First-principles data

- VCu3 (space group Fm-3m, cubic): HSE06 lowest zone-center optical phonon frequency (negative if imaginary) 176.3 cm^-1
- Pt (space group Im-3m): N12 density of states within about 0.2 eV of the Fermi energy 0.998 states/eV per atom, average v_F 6.565 10⁵ m/s, total energy with respect to the face-centered cubic phase 91.71 meV atom⁻¹
- Ni2CuZn5 (space group I4/mmm): r2SCAN unit-cell edge length a 5.276 Å, c-axis lattice parameter 7.059 Å, volumetric mass density 8.584 g/cc, average nearest-neighbor distance ⟨d_NN⟩ 2.568 Å
- NiSn4 (space group I4/mmm), -2.4% biaxial strain in the (001) plane: optB88-vdW density of states within about 0.2 eV of the Fermi energy 0.466 states/eV per atom, avg. in-plane stress (+ = tension) -3.901 GPa
- Zr2SSeTe2 (space group P3m1): vdW-DF-cx (remark: doubtful: it includes the strain energy of another functional's geometry) E_f -1.2 eV per atom
- InGa2AlP4 (space group C2/m, monoclinic): PBEsol E_f -0.1 eV per atom
- Ta2SiC (space group R-3m, rhombohedral): HSE06 calculated band gap 0.0 eV
- LaY2In3 (space group P4/mmm): PBEsol volume 27 Å3/atom
- CsPbO6I (space group P312), at 5 GPa: r2SCAN (remark: without LO-TO splitting) highest-frequency Γ mode without LO–TO splitting 697 cm^-1
- SbNS2Cl6 (space group Immm, orthorhombic), at 2 GPa: HISS calculated band gap 3.0 eV
- Ga2SSe2 (space group Cm, monoclinic): HSEsol calculated band gap 1.5 eV
- InGa5AlSb7 (space group R3m, rhombohedral): rev-vdW-DF2 (remark: doubtful: it includes the strain energy of another functional's geometry) E_f -0.1 eV per atom
- Ni4AuAl3 (space group P4/mmm, tetragonal): LDA volume 12 Å3/atom
- Ga2AlPBi2 (space group I-4m2, tetragonal): LAK calculated band gap 0.0 eV
- Mn3Co4Ge (space group I4/mmm), +1.6% biaxial strain in the (100) plane, other dimensions held: r2SCAN average nearest-neighbor distance ⟨d_NN⟩ 2.473 Å, shortest Co–X distance (X in the first shell) 2.467 Å, maximum distance from Co to its first-shell neighbors 2.507 Å
- Pb2SiGe3 (space group Cm, monoclinic): PET-MAD-S 1.6 (machine-learned potential) E_f 0.2 eV per atom